Simulation summary

diffusion of the pair of substitutional Si and a vacancy on Ni sites along the Σ9 (221)[1-10] symmetric tilt grain boundary in CsCl-type NiAl
functional: PBEsol
remark: not checked against measurements; the defect's lowest form includes an antisite, and might come apart
defect segregation energy with respect to bulk NiAl (negative = bound): -1.75 eV

AlI₃* → AlI₂* + I* step on Al-terminated Al₃Ta(110) at a N(CH₃)₂ precoverage of 3.6 nm⁻², in-plane cell area 1.4 nm²
functional: rev-vdW-DF2
remark: this method missed its lab check on clean surfaces' barriers; the layer rearranges into a higher form than its reference, and a lower one may exist; it may split as it lands; no saddle, and the path may rise further
barrier along the proposed path, relative to the adsorbed reactant: 0.89 eV

non-crystalline In–Ga–Zn oxide with [In]:[Ga]:[Zn] = 1:1:4, O atom (bonded to 1 Ga and 3 Zn; 2.41 Å from the defect) at an O vacancy (charge 0; the missing O was bonded to 2 In and 2 Zn; nearest metals In at 1.5 Å, Zn at 1.8 Å, Zn at 2.2 Å, Ga at 3.0 Å and In at 3.1 Å)
functional: r²SCAN
remark: such values missed their lab check; a learned potential made the glass
oxygen-17 quadrupolar coupling C_Q: 3.64 MHz
EFG asymmetry parameter η: 0.58

cluster of 5 Mn atoms on the bare MgO(100) surface, most stable of the structures adsorbed flat
functional: r²SCAN+rVV10
shortest Mn-Mn bond length in the cluster: 2.59 angstrom
shortest adsorbate–O(surface) distance: 2.09 angstrom
Bader net charge on the supported cluster (positive = electron-deficient): -0.05 e
net Hirshfeld spin moment of the cluster: 5.0 Bohr magnetons
adhesion energy from a single-point free-cluster reference at the supported geometry (positive if bound): 4.32 eV

Si₂Cl₆* → SiCl₂SiCl₃* + Cl* on Si-terminated NbSi₂(101̄2) with 7.8 Cl nm⁻² preadsorbed, in-plane cell area 1.53 nm²
functional: optB88-vdW//rev-vdW-DF2
remark: the same calculation in rev-vdW-DF2 missed its lab check on clean surfaces' barriers; the surface itself rearranges; counts from the reactant's rearranged layer; only an estimate, as no saddle converged; it binds differently on the clean surface
TS energy shift, covered minus clean surface, gas-referenced: 1.94 eV

F-containing a-SiO₂ with 4.1 HF/nm² adsorbed (rearranged structure), reaction HF(g) → HF(surface, split or whole), surface area of 1.45 nm² per cell
functional: RPBE//r²SCAN+rVV10
remark: not checked against measurements; a rebuilt layer, which a real surface needn't reach; one patch of a glass that a learned potential made
average reaction energy from zero to this coverage: -0.56 eV
average ΔE of reaction over the coverage range from 2.8 per nm² to the present coverage: -0.66 eV

one Se atom on free-standing graphene with a single C vacancy whose 3 rim atoms are replaced by N, landing-site geometry
functional: RPBE-D3(0) on r²SCAN+rVV10 geometries
total magnetic moment: 1 Bohr magnetons

reaction in which the F⁻ anion splits the Si–O bond of SiF₃–OTi(OH)₃ (a cluster model of titanium silicate) in water, with 3 extra explicit water molecules and 1 M etchant, via an associative route
functional: ωB97M-V/SMD//B3LYP-D4
remark: this method missed its lab check; the metal has fewer neighbors than in many solids, so may react far more easily than its film; the metal may hold too few waters; forms with a further bridge, which can be much lower, were left out
gas-phase electronic energy term in the Gibbs free energy barrier ΔG‡ at 25 °C: 110.8 kJ/mol
continuum solvation contribution to the Gibbs energy of activation at 25 °C: -80.8 kJ/mol
zero-point correction to the Gibbs free energy barrier at 25 °C: 4.8 kJ/mol
thermal enthalpy term ΔH‡_therm of the Gibbs energy of activation at 25 °C: -2.6 kJ/mol
entropic contribution (−TΔS‡) to the Gibbs free energy of activation at 25 °C: 9.6 kJ/mol

(001)-oriented monoclinic HfO₂ after surface hydroxylation (7.6 × 10¹⁴ OH/cm² in bridging sites), surface Hf atom (bonded to 6 O, and to F of the adsorbate; 1.1 Å below the adsorbate-free surface's top heavy atom) beside reacted hexafluorobutadiene (turned into C4HF6 (with H from the slab, on Hf and O)), θ = 0.95 nm⁻²
functional: HSE06 ΔSCF on r²SCAN+rVV10 geometries
remark: its lab check passed, but had no case like this; its calibration, in a metal, may not carry over; other products may be lower; less sure for a transition metal in a compound
EB(Hf 4f7/2) (adsorbate-free surface E_vac = 0, calibrated to one experimental line): 21.21 eV

β-Si₃N₄(0001) terminated with 6.0 NH₂ and 6.0 NH groups per nm², reaction N-Ta(NtBu)(NEt2)2* + NH3 + NH3 → N-Ta(NtBu)(NH2)(NEt2)* + HNEt2 + NH3 (co-reactant's ligand exchange; following N-H* + Ta(NtBu)(NEt2)3 → N-Ta(NtBu)(NEt2)2* + HNEt2; the grafted Ta is bonded to one NH of the surface), in-plane supercell area of 1.50 nm²
functional: r²SCAN+rVV10
ΔZPE (adsorbed reactants → transition state): -0.07 eV
ZPE(TS) − ZPE(separated reactants): 0.05 eV
zero-point correction to the co-adsorption energy of both molecules before reaction: 0.12 eV
zero-point vibrational energy (ZPVE) correction to the energy of reaction, from separated reactants to separated products: 0.06 eV

manganese at the coincidence-lattice interface of iridium (111) with the nitrogen-terminated (0001) face of WC-type TaN, preferred site, area per solute 1.02 nm², surface cell ratio 16:13, relative rotation 13.9°, residual TaN strain 2.7% / 2.7%
functional: r²SCAN
remark: an idealized interface, with no sites tried inside the TaN
shortest Mn-N distance from the solute: 2.18 angstrom
shortest Mn-Ir distance from the solute: 2.55 angstrom
q_Bader of the Mn solute: 1.14 e
Hirshfeld magnetic moment on the Mn solute atom: 3.74 Bohr magnetons
Voronoi volume VV of solute Mn: 14.1 Å³

amorphous InZnO_x (In/Zn = 1/3), Zn atom (bonded to 4 O; 2.49 Å from the defect) at two interstitial H from a split H2 (charge 0; as one H on metal and a hydroxyl; the metals nearest to either H are Zn at 1.6 Å, Zn at 1.7 Å, Zn at 2.5 Å, Zn at 2.5 Å and In at 2.7 Å)
functional: LAK on r²SCAN geometries
remark: such values missed their lab check; a learned potential made the glass; includes a lasting rearrangement of the glass
⁶⁷Zn quadrupolar coupling constant C_Q: -15.2 MHz

lone Fe ad-atom on Rh(110)
functional: transition-state theory on r²SCAN+rVV10 with PBEsol's prefactor
remark: this method missed its lab check on barriers; the slab's magnetism may be an artefact
hop frequency per pathway in the second easiest direction at 25 °C: 1.4e-14 s⁻¹
hop frequency per pathway in the second easiest direction at 100 °C: 2.7e-09 s⁻¹
hop frequency per pathway in the second easiest direction at 250 °C: 0.0028 s⁻¹
hop frequency per pathway in the second easiest direction at 400 °C: 6.2 s⁻¹

single interstitial Mo atom in a-Ga₂O₃, q = +4 e, Fermi level in mid-gap, arithmetic mean over the global-minimum sites of the cells
functional: PBEsol on r²SCAN geometries
remark: not checked against measurements; a learned potential made the glass; charge or spin leaves the guest in some cells; this method may prefer other sites
insertion energy relative to bulk Mo: -3.19 eV
solution energy referenced to the isolated Mo atom: -10.31 eV

gas-phase oxidative addition Mo(EtCp)2 + SiH4 → MoH(EtCp)2(SiH3)
functional: ωB97X-D3(BJ)
silicon–hydrogen distance across the broken bond in the product: 2.36 angstrom
Si–H Mayer bond order in the product (broken bond): 0.08
distance between the newly bonded Mo and Si atoms in the product: 2.48 angstrom
Mayer bond index for the Mo-Si bond formed in the product: 0.90
distance between the newly bonded Mo and H atoms in the product: 1.68 angstrom
Mayer bond index for the Mo-H bond formed in the product: 0.76

InGaZnO₄ in a low-density amorphous state at 4.75 g/cm³, O atom (bonded to 2 Ga and 1 Zn; 3.04 Å from the defect) at interstitial H (charge -1; as a hydroxyl; nearest metals Zn at 2.6 Å, Zn at 2.7 Å, In at 3.0 Å, Ga at 3.5 Å and In at 3.8 Å)
functional: r²SCAN
remark: such values missed their lab check; a learned potential made the glass; the structure isn't a minimum in HSE06; metals trap two of the electrons, and in HSE06 such forms are almost never as stable as charge +1; includes a lasting rearrangement of the glass
oxygen-17 quadrupolar coupling C_Q: 5.41 MHz
EFG asymmetry parameter η: 0.41